First-principles data

When Au<sub>3</sub>BiO<sub>6</sub> (#12) is calculated with DFT-r2SCAN, the square root of the a-axis mean-square displacement of Bi at 298 K is 0.107 angstrom, the √⟨u_b²⟩ of Bi at 298 K is 0.073 angstrom, the rms displacement of Bi along c at 298 K is 0.106 angstrom, the square root of the a-axis mean-square displacement of Au at 298 K is 0.077 angstrom, the √⟨u_b²⟩ of Au at 298 K is 0.067 angstrom and the rms displacement of Au along c at 298 K is 0.093 angstrom.
We ran DFT-r2SCAN on Fe2P-type Mn2P (P-62m) and found that its rms displacement of Mn along c at 298 K is 0.072 angstrom, its √⟨u_⊥c²⟩ of Mn at 298 K is 0.069 angstrom, its rms displacement of P along c at 298 K is 0.069 angstrom and its √⟨u_⊥c²⟩ of P at 298 K is 0.068 angstrom.